When a surface W atom (bonded to 10 W, and to Si of the adsorbate; level with the adsorbate-free surface's top heavy atom) beside reacted SiMe2(NMe2)2 (split into C5H15N2Si (on W) and CH3 (on W)) on uncovered (110) face of tungsten (coverage 0.88 per nm²) is calculated with r2SCAN ΔSCF on r2SCAN+rVV10 geometries (remark: its lab check passed, but had no case like this; other products may be lower), the core-level W 4f7/2 binding energy (from the Fermi level, calibrated to one measured line) is 30.92 eV, the core-level W 4f7/2 binding-energy shift (relative to the substrate's own line) is -0.47 eV, the initial-state part of the W 4f7/2 shift (relative to the substrate's own line) is -0.37 eV and the final-state (screening) part of the W 4f7/2 shift (relative to the substrate's own line) is -0.10 eV.
When the reaction HfCpCl3 → C5H4Cl3Hf* + H* (by C-H scission; HfCpCl3 = trichloro(cyclopentadienyl)hafnium) on clean (110) facet of Mo (1.12 nm² cell, gas at 10 Pa) is calculated with transition-state theory on optB88-vdW//r2SCAN+rVV10 (remark: r2SCAN+rVV10 missed its lab check on sticking probabilities; a lower path may exist; assumes that the H is carried off; other bonds change too; the adsorbed molecule has a nearly broken bond; with estimated vibrations), the log10 of the net rate per site in s⁻¹, ignoring competing reactions (150 °C) is 4.1, the log10 of the net rate per site in s⁻¹, ignoring competing reactions (250 °C) is 4.1, the log10 of the net rate per site in s⁻¹, ignoring competing reactions (350 °C) is 4.1 and the log10 of the net rate per site in s⁻¹, ignoring competing reactions (450 °C) is 4.0.